DFT results

Calculations on Zn$_{2}$SeCl$_{2}$ [P-3m1] with r2SCAN+D3(BJ) yield an average volume per atom of 20 Å³ per atom.
Calculations on intermetallic RhPtAl$_{2}$ [Pmmm] with MACE-MPA-0 (machine-learned potential) yield an average volume per atom of 14 Å³ per atom.